{"formula": "Ge2O8SiSn", "sg": "Pmmm", "xc": "rigid-ion Morse (force field)", "θD from the mean sound velocity [K]": 739.3}
{"formula": "La2LuO6Sc", "sg": "Pm", "xc": "MACE-MPA-0 (machine-learned potential)", "θD from the mean sound velocity [K]": 338.6}